We ran rVV10 on V<sub>2</sub>Se (P4/nmm) and found that its density of states within about 0.4 eV of the Fermi energy is 0.846 states/eV per atom.